Computed values

At the harmonic transition-state theory on optB88-vdW//rev-vdW-DF2 level, the reaction IrCp(CO)2* → IrCp(CO)* + CO* on Ir(111) precovered with 1.9 (Cp) per nm² (1.61 nm² cell) (remark: the same calculation in rev-vdW-DF2 missed its lab check on clean surfaces' barriers; the layer has a lower arrangement that the search missed; may be too fast, as any rise to the separated fragments isn't counted) shows a decadic logarithm of the reactive sticking coefficient at 300 °C in the absence of blocking by the layer of 0.0.